DFT results

When MnSe₂V (No. 164) is calculated with r2SCAN, the density is 5.71 g/cm³, the energy above competing phases is 17 meV/atom and the cohesive energy is 4.22 eV/atom.
When Ag₂F₉Na₂ (No. 12) is calculated with r2SCAN, the density is 4.35 g/cm³, the energy above competing phases is 64 meV/atom and the cohesive energy is 2.90 eV/atom.
When ClLuO (No. 129) is calculated with r2SCAN, the density is 7.23 g/cm³, the energy above competing phases is 69 meV/atom and the cohesive energy is 6.14 eV/atom.
When Fe₃Mn (No. 123) is calculated with r2SCAN, the density is 7.60 g/cm³, the energy above competing phases is 79 meV/atom, the cohesive energy is 4.23 eV/atom and the states at Fermi level is 0.75 per eV per atom.
When Ce2IrPt4Si3 (Ibam) is calculated with r2SCAN, the density is 12.31 g/cm³, the energy above competing phases is 17 meV/atom, the cohesive energy is 6.33 eV/atom and the states at Fermi level is 0.60 per eV per atom.
We ran PBE on NiYZn (No. 62) and found that its density is 6.56 g/cm³, its energy above competing phases is -18 meV/atom, its cohesive energy is 3.81 eV/atom and its states at Fermi level is 0.62 per eV per atom.
When B₂TaV (No. 38) is calculated with PBE, the density is 10.23 g/cm³, the energy above competing phases is 28 meV/atom, the cohesive energy is 7.32 eV/atom and the states at Fermi level is 0.28 per eV per atom.
When BiLuO₃ (No. 62) is calculated with r2SCAN+rVV10, the density is 9.41 g/cm³ and the cohesive energy is 5.63 eV/atom.